OH-terminated m-HfO2(-111) (terminal OH: 2.3 nm⁻², bridging OH: 2.3 nm⁻²), C atom (bonded to O and Mo, and to O of the surface) of intact adsorbed Mo(CO)6, 0.76 nm⁻² coverage | PBEsol ΔSCF on r2SCAN+rVV10 geometries (remark: its lab check passed, but had no case like this; a bond of the surface opens; less sure, as electrons probably drifted into a level that the hole pulls down) | C 1s BE (vs. E_vac of the adsorbate-free surface, one-point calibration to experiment): 292.16 eV
Si(100)-(2×1):F with one F per dimer atom, etch step (*Si)2(*SiF)SiF + HCl(g) → (*Si)2SiClF + *SiHF (HCl breaking the Si-Si dimer bond), 1.18 nm² surface cell | RPBE//r2SCAN+rVV10 (remark: r2SCAN+rVV10 missed its lab check on barriers) | activation barrier relative to the adsorbed reactants: 1.53 eV | ΔE‡ measured from the separated reactants: 1.69 eV | reverse activation energy: 2.06 eV | overall energy barrier (largest rise from any state to a later one): 1.69 eV
the gas-phase dissociation SiF4(NH3) → SiF4 + NH3 | PBE0-D3(BJ)//ωB97X-D3(BJ) (remark: not checked against measurements) | ΔE_diss(0 K): 0.34 eV
bare Cu(111) surface, reaction Hf(NMe2)4 → Hf(NMe2)3* + NMe2* (Hf(NMe2)4 = tetrakis(dimethylamido)hafnium) at a full inhibitor layer of hexafluoroacetylacetone (enol) (bound by Hhfac → C5HO2F6* + ½ H2; 2.7 per nm²), less one molecule per cell,, 1.48 nm² supercell | optB88-vdW//r2SCAN+rVV10 (remark: not checked against measurements; the inhibitors move aside, over an unknown barrier) | transition-state energy referenced to the reactants at infinite separation: 0.49 eV | activation energy from the adsorbed state: 1.80 eV | ΔEr for forming the adsorbed products from the non-interacting reactants: 0.22 eV
five-coordinate site of α-AlF3(01-12), reaction Al* + 3 F* + CH4(g) → Al vacancy + AlF2(CH3)(g) + HF(g) at a top Al atom (originally bonded to 5 F), 1.92 nm² surface cell | RPBE//r2SCAN+rVV10 (remark: r2SCAN+rVV10 missed its lab check on which materials etch) | overall reaction energy per removed atom: 4.87 eV
pair of neutral O and Ar atoms in vacuum, lowest state found, V(r)/(Z_1Z_2e²/4πε_0r) | scalar-relativistic r2SCAN (remark: not checked against measurements) | screening function φ(1.4 Å): 0.00204 | screening function φ(1.5 Å): 0.00159 | screening function φ(1.6 Å): 0.00140 | screening function φ(1.8 Å): 0.00148 | screening function φ(2 Å): 0.000792 | screening function φ(2.2 Å): 0.000365
F migration toward the interior of IrAl at its Al/Ir-terminated (110) facet, 2.0 × 10¹⁴ F atoms/cm², migration from the most favorable site no deeper than 2.15 Å to the most favorable one 2.15–4.3 Å deep | RPBE on rescaled rev-vdW-DF2 geometries (remark: not checked against measurements; a whole plane shifted sideways, so it may depend on the slab's size) | overall energy barrier without zero-point correction: 0.68 eV
Rh on Ta's site in amorphous Ni50Ta50, mean over sites | RPBE on r2SCAN geometries (remark: the same calculation in r2SCAN missed its lab check; a learned potential made the glass; only 2 sites gave a value; sites were chosen for an easy hop of the host's atom) | ΔEa vs Ta self-diffusion, vacancy hop (barrier difference − binding): 0.71 eV